Calculated properties

## Y⁺ + SH + 2e⁻ product channel in the electron ionization of gas-phase Y(SH)
PBE0-D3(BJ)//ωB97X-D3(BJ) results
remark: not checked against measurements; a ground state's spin is unsure
thermodynamic energy threshold E_thr at 0 K: 10.05 eV